DFT results

PBEsol gives Sc2SbSe (R-3m) an incompressibility of 79 GPa.
PBEsol predicts that HZn2BO4 (P21) has an incompressibility of 30 GPa.
PBEsol gives Cs5F4Cl (C2/m) an incompressibility of 19 GPa.
SevenNet-l3i5 (machine-learned potential) predicts that Co2RhMo (P3m1) has an incompressibility of 253 GPa.
PBEsol predicts that NiScLaS3 (P21/m) has an incompressibility of 88 GPa.
PET-OMat-S (machine-learned potential) gives Tl2HfCl4I2 (C2/m) an incompressibility of 9 GPa.
PBEsol predicts that La4NiPd3Zn2 (Cm) has an incompressibility of 84 GPa.
PBEsol gives Ti2Zr2Hf3N7 (C2/m) an incompressibility of 276 GPa.
PET-OMat-S (machine-learned potential) predicts that HfRuCoAl (Imm2) has an incompressibility of 185 GPa.
vdW-DF3-opt1 gives TeS (C2) (remark: doubtful: it relaxed to a cell whose proportions differ from the given one's by over 8%) an incompressibility of 28 GPa.
MACE-MPA-0 (machine-learned potential) gives NiCuMg2Ge2 (Ibam) an incompressibility of 75 GPa.
MACE-MPA-0 (machine-learned potential) predicts that ordered Ge1.5Si1.5N4 (Cc) has an incompressibility of 183 GPa.
PET-OMat-S (machine-learned potential) predicts that Ru2LaGeP (I4mm) has an incompressibility of 118 GPa.
MACE-MPA-0 (machine-learned potential) gives AlAg3Cu2Co2 (P4mm) an incompressibility of 118 GPa.
PET-OMAD-S (machine-learned potential) predicts that AuBa2Se (Cmcm) has an incompressibility of 31 GPa.
r2SCAN predicts that InAl7Pt6Si (P1) has an incompressibility of 166 GPa.
PBEsol gives In7P6As (R3m) an incompressibility of 65 GPa.
MACE-MPA-0 (machine-learned potential) gives Ga8Zn4Mn (Immm) an incompressibility of 50 GPa.
PBEsol predicts that CuAuBa2 (R3m) has an incompressibility of 19 GPa.
PBEsol gives Ga2AlWHf2 (C2/m) an incompressibility of 156 GPa.
PET-OMat-S+D3(BJ) (machine-learned potential) predicts that Ga4AlN3As2 (P1) has an incompressibility of 114 GPa.
Stillinger-Weber (force field) predicts that Zn2Hg2CdTe5 (R3m) has an incompressibility of 47 GPa.
rVV10 predicts that Bi2Sb2Se3Te3 (P2/m) has an incompressibility of 35 GPa.
PET-OMAD-S (machine-learned potential) predicts that ZrCaLi2As4 (P4mm) has an incompressibility of 65 GPa.